| formula | space group | system | method | remark | result |
|---|---|---|---|---|---|
| uncovered (110) face of tungsten | - | F atom (in CF; bonded to C) of reacted CF3 (split into CF (on W) and 2 × F (on W)), areal coverage of 0.88 per square nanometer | RPBE ΔSCF on r2SCAN+rVV10 geometries | its lab check passed, but had no case like this; other products may be lower | F 1s BE (vs. E$_{F}$, one-point calibration to experiment) 685.13 eV |
| a-InGaO (In:Ga = 1:1) | - | O atom (bonded to 3 In and 1 Ga; 3.15 Å from the defect) at an O vacancy holding two H (charge 0; as two H on metals; the missing O was bonded to 3 In and 1 Ga; nearest metals In at 1.9 Å, In at 2.1 Å, Ga at 2.4 Å, In at 2.5 Å and In at 3.9 Å) | DFT (r2SCAN) | not checked against measurements; a learned potential made the glass; with the core hole its sign may differ | initial-state oxygen 1s core-electron binding energy minus its mean value in the film without defects 0.31 eV; initial-state ΔBE(O 1s) vs. the same atom without the defect -0.04 eV |
| Ti2N | P42/mnm | Cl migration by the interstitial mechanism, at rest Cl takes a site of N and pushes that atom out, in the fastest direction, along [001] | RPBE + harmonic transition-state theory on rescaled r2SCAN geometries and vibrations | not checked against measurements; the lowest interstitial has a host atom off its site, which may take a high barrier to reach; in the undisturbed crystal it would dissolve less, bind to vacancies more strongly and perhaps move faster; one saddle of the network is mostly a move of host atoms, with an assumed prefactor; reaching this path from the most stable site may cost more | log10 of the diffusion coefficient in m²/s at 100 °C -10.5; log10 of the diffusion coefficient in m²/s at 400 °C -9.1; log10 of the diffusion coefficient in m²/s at 800 °C -8.4; apparent activation energy of the diffusion coefficient at 400 °C 0.23 eV; base-10 logarithm of the Arrhenius prefactor for diffusion in m²/s at 400 °C -7.3 |
| hydroxylated α-cristobalite SiO$_{2}$(101) (single silanols, 4.9 OH/nm²) | - | band of the bend of CH bonded to two C and Hf (mixed with the C-C stretch of CH bonded to two C and Hf; the highest in wavenumber of 5 such; 2 modes per cell) at the reacting site before the step O-Hf(C5H5)(OH)2* + H2O → O-Hf(OH)3* + CpH (earlier: HfCp(NMe2)3 binds at O-H and loses NMe2 as HNMe2, then H2O replaces the grafted group's NMe2 with OH, releasing HNMe2 (twice)), A$_{cell}$ = 1.6 nm² | r2SCAN+rVV10 | - | weight of the assigned motion in the band 61 % |
| a-InGaO (In:Ga = 1:2) | - | O atom (bonded to 3 Ga; 3.85 Å from the defect) at interstitial H (charge -1; as H on metal; nearest metals Ga at 1.7 Å, In at 2.1 Å, Ga at 2.5 Å, Ga at 3.1 Å and Ga at 3.4 Å) | DFT (r2SCAN) | not checked against measurements; a learned potential made the glass; usually not the lowest form at this charge; without the cell's charged background, about 0.2 eV higher per unit of positive charge; with the core hole its sign may differ | initial-state oxygen 1s core-electron binding energy minus its mean value in the film without defects 0.42 eV; initial-state ΔBE(O 1s) vs. the same atom without the defect -0.01 eV |
| c-BN | - | O atom occupying a N lattice site complexed with a C atom occupying a B lattice site (ON–CB), ground-state configuration in each charge state | DD-r2SCAN | not checked against measurements | defect relaxation volume for q = 0 1.6 Å3; dE_f/dε for biaxial strain in the (001) plane, tension positive, q = 0 -64 meV/%; minimum ∂E$_{form}$/∂ε over orientations, uniaxial tension along [110] with lateral relaxation, charge state 0 -133 meV/%; strain sensitivity of the defect formation energy under [110] uniaxial tensile stress, signed maximum over orientations (q = 0) 68 meV/% |
| amorphous gallium zinc oxide (Ga:Zn = 1:1 in atomic ratio) with interstitial hydrogen | - | independent structural model 7 with 162 atoms | HSE06 (relaxed in HSE06) + transition-state theory with r2SCAN prefactors | a learned potential made the glass; the activation energy is too high, to judge by measurements | log10 of the effective defect diffusivity in cm²/s at 100 °C, Fermi level at the conduction band minimum, including trapping at charge -1 -17.3; log10 of the effective defect diffusivity in cm²/s at 200 °C, Fermi level at the conduction band minimum, including trapping at charge -1 -14.1; log10 of the effective defect diffusivity in cm²/s at 300 °C, Fermi level at the conduction band minimum, including trapping at charge -1 -12.0; log10 of the effective defect diffusivity in cm²/s at 400 °C, Fermi level at the conduction band minimum, including trapping at charge -1 -10.6 |
| monoclinic HfO$_{2}$ | #14 | Cu interstitial complexed with a Zr atom occupying a Hf lattice site ($\mathrm{Cu_{i}}$–$\mathrm{Zr_{Hf}}$), defect charge of +1 | DFT (r2SCAN) | - | q$_{Bader}$(O) for one atom 3.8 Å from the defect center -1.30 e; q$_{Bader}$(Hf) for one atom 4.1 Å from the defect center 2.65 e |
| cyclo[CCHCHCHCH]* on Al/Ru-terminated RuAl(110) | - | - | optB88-vdW//rev-vdW-DF2 | the same calculation in rev-vdW-DF2 missed its lab check | ΔE$_{f}$ [CH$_{4}$(g)/H$_{2}$(g) reference] 5.03 eV |
| hexagonal La$_{2}$O$_{3}$(0001) hydroxylated to 10.0 OH groups per nm² | - | band of the Hf-O stretch of OH bonded to Hf and La (one mode per cell) at the reacting site after the step O-H* + O-HfCl3* → (O)2HfCl2* + HCl (earlier: HfCl4 binds at O-H and loses Cl as HCl), A$_{cell}$ = 1.2 nm² | DFT (PBEsol) | one of several forms of this termination; the product may have lower forms | average interatomic distance in the bonds that stretch 2.114 Å |
| N(ads) on the (Ni,Si)-terminated (010) face of NiSi | - | cell convention b < a < c, N, 1.7 nm⁻², minimum-energy site | r2SCAN+rVV10 on rescaled rev-vdW-DF2 geometries | the same calculation in rev-vdW-DF2 missed its lab check on pure metals | energy of adsorption per nitrogen atom from NH$_{3}$ gas with 3/2 H$_{2}$ gas given off (negative for an exothermic process) -0.24 eV |
| Ge(100)-(2×1), with one H on each dimer atom | - | surface Ge atom (bonded to 3 Ge, and to N of the adsorbate; 0.1 Å above the adsorbate-free surface's top heavy atom) beside the adsorbed product of the step Ge-H* + SiH3(NiPr2) → Ge-NiPr2* + SiH4, coverage 0.78 per nm² | HSE06 ΔSCF on r2SCAN+rVV10 geometries | a 3p hole stands in for the 3d one; the product may have lower forms | Ge 3d5/2 core ionization energy (relative to the vacuum level of the surface with no adsorbate, calibrated using one experimental peak) 34.05 eV; ΔBE(Ge 3d5/2) vs. the substrate peak 0.34 eV |